{"compound": "NbBiBa2O6", "space_group": "#148", "system": "-1% biaxial strain in the (0001) plane", "method": "PBEsol", "energy relative to the unstrained cell [meV/atom]": 2.193, "mean in-plane stress, positive in tension [GPa]": -2.257}
{"compound": "ordered MgS0.5Se0.5", "space_group": "#166", "system": "+1% biaxial strain in the (0001) plane", "method": "r²SCAN", "energy relative to the unstrained cell [meV/atom]": 1.840, "mean in-plane stress, positive in tension [GPa]": 1.584}
{"compound": "GaInS2Se", "space_group": "#8", "system": "+2.25% biaxial strain in the (001) plane", "method": "MACE-MPA-0 (machine-learned potential)", "energy relative to the unstrained cell [meV/atom]": 4.379, "mean in-plane stress, positive in tension [GPa]": 1.155}
{"compound": "GaAlSc2N4", "space_group": "#12", "system": "+1.2% biaxial strain in the (001) plane", "method": "r²SCAN", "energy relative to the unstrained cell [meV/atom]": 3.353, "mean in-plane stress, positive in tension [GPa]": 4.282}
{"compound": "ordered In0.2Al0.8N", "space_group": "#44", "system": "-3% biaxial strain in the (001) plane", "method": "PBEsol", "energy relative to the unstrained cell [meV/atom]": 17.17, "mean in-plane stress, positive in tension [GPa]": -8.351}
{"compound": "Al5N2P2Sb", "space_group": "R3m", "system": "+0.75% uniaxial strain along [11-20]", "method": "PBEsol", "energy relative to the unstrained cell [meV/atom]": 0.353, "uniaxial stress, positive in tension [GPa]": 0.907}
{"compound": "ordered ZnS0.25Se0.75", "space_group": "#156", "system": "-1.5% biaxial strain in the (0001) plane", "method": "PET-OMAD-S (machine-learned potential)", "energy relative to the unstrained cell [meV/atom]": 4.072, "mean in-plane stress, positive in tension [GPa]": -2.071}
{"compound": "ZnCd3S3Te", "space_group": "#6", "system": "+1% biaxial strain in the (010) plane", "method": "PBEsol", "energy relative to the unstrained cell [meV/atom]": 1.371, "mean in-plane stress, positive in tension [GPa]": 0.869}
{"compound": "silicon phosphide (SiP)", "space_group": "#160", "system": "+3% uniaxial strain along [1-100]", "method": "r²SCAN+D3(BJ)", "energy relative to the unstrained cell [meV/atom]": 9.929, "uniaxial stress, positive in tension [GPa]": 5.225}
{"compound": "Zn2Hg2Se3Te", "space_group": "#8", "system": "+2.4% biaxial strain in the (001) plane", "method": "PBEsol", "energy relative to the unstrained cell [meV/atom]": 6.282, "mean in-plane stress, positive in tension [GPa]": 1.555}
{"compound": "KGeO6I", "space_group": "#149", "system": "+1.2% uniaxial strain along [1-100]", "method": "r²SCAN+D3(BJ)", "energy relative to the unstrained cell [meV/atom]": 1.021, "uniaxial stress, positive in tension [GPa]": 1.890}
{"compound": "Zn2MgSSe2", "space_group": "#119", "system": "+3% biaxial strain in the (100) plane", "method": "BEEF-vdW", "energy relative to the unstrained cell [meV/atom]": 13.16, "mean in-plane stress, positive in tension [GPa]": 2.947}
{"compound": "barium zincate (BaZnO2)", "space_group": "#63", "system": "+2% biaxial strain in the (010) plane", "method": "PBEsol", "energy relative to the unstrained cell [meV/atom]": 6.306, "mean in-plane stress, positive in tension [GPa]": 3.260}
{"compound": "Sn2ZnHgSb4", "space_group": "#82", "system": "+3% shear strain between [110] and [001]", "method": "PBEsol", "energy relative to the unstrained cell [meV/atom]": 2.274, "shear stress [GPa]": 0.788}
{"compound": "ordered AgBr0.2I0.8", "space_group": "#139", "system": "-2% biaxial strain in the (110) plane", "method": "GFN1-xTB (tight binding)", "energy relative to the unstrained cell [meV/atom]": 7.999, "mean in-plane stress, positive in tension [GPa]": -2.411}
{"compound": "RaSr2Se3", "space_group": "P-3m1", "system": "+1% biaxial strain in the (11-20) plane", "method": "vdW-DF2", "energy relative to the unstrained cell [meV/atom]": 1.524, "mean in-plane stress, positive in tension [GPa]": 0.704}
{"compound": "magnesium aluminate spinel", "system": "+1.2% uniaxial strain along [111]", "method": "r²SCAN", "energy relative to the unstrained cell [meV/atom]": 1.549, "uniaxial stress, positive in tension [GPa]": 4.388}
{"compound": "Al2Ga2ScN5", "space_group": "#160", "system": "+0.5% biaxial strain in the (0001) plane", "method": "PET-OMat-S (machine-learned potential)", "energy relative to the unstrained cell [meV/atom]": 0.680, "mean in-plane stress, positive in tension [GPa]": 1.847}
{"compound": "SnCaTe2", "space_group": "#123", "system": "-4.5% biaxial strain in the (001) plane", "method": "LDA", "energy relative to the unstrained cell [meV/atom]": 60.16, "mean in-plane stress, positive in tension [GPa]": -7.930}
{"compound": "Ti2CSi", "space_group": "P63/mmc", "system": "+1.5% biaxial strain in the (0001) plane", "method": "PET-MAD-S 1.6 (machine-learned potential)", "energy relative to the unstrained cell [meV/atom]": 4.360, "mean in-plane stress, positive in tension [GPa]": 3.581}
{"compound": "RbHS", "space_group": "P21/m", "system": "+1.5% biaxial strain in the (010) plane", "method": "PBEsol", "energy relative to the unstrained cell [meV/atom]": 0.674, "mean in-plane stress, positive in tension [GPa]": 0.280}
{"compound": "AlGaCdSSe3", "space_group": "#1", "system": "+2% biaxial strain in the (001) plane", "method": "PBEsol", "energy relative to the unstrained cell [meV/atom]": 2.384, "mean in-plane stress, positive in tension [GPa]": 0.762}
{"compound": "Ca3MgSr2Ba6", "space_group": "#44", "system": "+1.5% uniaxial strain along [100]", "method": "PET-MAD-S 1.6 (machine-learned potential)", "energy relative to the unstrained cell [meV/atom]": 0.526, "uniaxial stress, positive in tension [GPa]": 0.220}
{"compound": "zinc-blende CdTe", "space_group": "F-43m", "system": "+0.75% shear strain between [110] and [001]", "method": "PET-OMAD-S (machine-learned potential)", "energy relative to the unstrained cell [meV/atom]": 0.102, "shear stress [GPa]": 0.135}
{"compound": "AlGa5P2As4", "space_group": "#146", "system": "+3.6% uniaxial strain along [1-100]", "method": "r²SCAN", "energy relative to the unstrained cell [meV/atom]": 10.81, "uniaxial stress, positive in tension [GPa]": 4.291}
{"compound": "YSH", "space_group": "#194", "system": "+1% biaxial strain in the (11-20) plane", "method": "r²SCAN", "energy relative to the unstrained cell [meV/atom]": 1.987, "mean in-plane stress, positive in tension [GPa]": 2.054}
{"compound": "NbHfLaO6", "space_group": "#163", "system": "+1% biaxial strain in the (0001) plane", "method": "PBEsol", "energy relative to the unstrained cell [meV/atom]": 2.516, "mean in-plane stress, positive in tension [GPa]": 2.843}
{"compound": "wurtzite silicon carbide", "system": "+3.6% shear strain between [11-20] and [1-100]", "method": "PBEsol", "energy relative to the unstrained cell [meV/atom]": 8.220, "shear stress [GPa]": 7.072}
{"compound": "SnPbS2", "space_group": "#166", "system": "+1.5% biaxial strain in the (0001) plane, other dimensions held", "method": "PBEsol", "energy relative to the unstrained cell [meV/atom]": 4.324, "mean in-plane stress, positive in tension [GPa]": 1.887}
{"compound": "ordered Hg0.75Zn0.25Se", "space_group": "#160", "system": "+2% biaxial strain in the (11-20) plane, other dimensions held", "method": "r²SCAN", "energy relative to the unstrained cell [meV/atom]": 8.028, "mean in-plane stress, positive in tension [GPa]": 2.220}
{"compound": "Zn3S2Te", "space_group": "#119", "system": "+3.6% biaxial strain in the (001) plane, other dimensions held", "method": "LDA", "energy relative to the unstrained cell [meV/atom]": 25.17, "mean in-plane stress, positive in tension [GPa]": 5.058}
{"compound": "Ge4Sn2S4TeSe", "space_group": "Cm", "system": "-0.5% biaxial strain in the (001) plane", "method": "PET-MAD-S 1.6 (machine-learned potential)", "remark": "doubtful: it relaxed to a cell whose proportions differ from the given one's by over 8%", "energy relative to the unstrained cell [meV/atom]": 0.230, "mean in-plane stress, positive in tension [GPa]": -0.246}